Computed values

Formula	Symmetry	Theory	Result	lab value
orthorhombic Cs$_2$PbSn	Pmmn	DFT (r2SCAN)	formation energy -0.40 eV per atom	-
trigonal W$_3$Mo$_2$Se$_6$Cl$_6$	P31m	r²SCAN+rVV10	density 6.48 g/cm³; energy above competing phases 12 meV/atom; cohesive energy 4.51 eV/atom	-
orthorhombic YRhIr	Imma	DFT (r2SCAN)	volume 17.7 Å³ per atom	-
tetragonal Cs$_3$KCl$_4$	P4/mmm	r²SCAN+rVV10	magnetic moment 0.00 μB per atom	-
monoclinic Au$_5$BrCl$_4$	C2/m	r²SCAN+D4	formation energy -0.27 eV per atom	-
cubic CsTlTe	F-43m	DFT (PBE)	magnetic moment 0.00 μB per atom	-
BaLu2NiO5	Immm	hybrid DFT (HSE06)	calculated band gap 3.67 eV	-
tetragonal MnFePt$_2$	P4/mmm	DFT (r2SCAN)	magnetic moment 0.00 μB per atom	-
zavaritskite (BiOF)	P4/nmm	rev-vdW-DF2	magnetic moment 0.00 μB per atom	-
P4O6	Cmcm	r²SCAN+D4	formation energy -1.60 eV per atom	P4O6 (P21/m): formation enthalpy -1640.1 kJ/mol (298 K)
tetragonal LaGa$_6$	P4/nbm	DFT (r2SCAN)	calculated band gap 0.00 eV	-
Ni3SiH	Pm-3m	DFT (r2SCAN)	bulk modulus 229 GPa	-